First-principles data

1. gas-phase dissociative electron attachment e⁻ + HfPhCl3 → HfPhCl2⁻ + Cl: r²SCAN-D4//ωB97X-D3(BJ) (remark: not checked against measurements) thermochemical threshold at 0 K 4.36 eV